Calculated properties

With PBEsol, we obtain for a thin (010)-oriented layer of InRuZr (t_film ≈ 12 Å, surface ∥ parent {001}_tet, Cd replacing the outermost In) a density of states within about 0.2 eV of the Fermi energy of 0.757 states/eV per atom.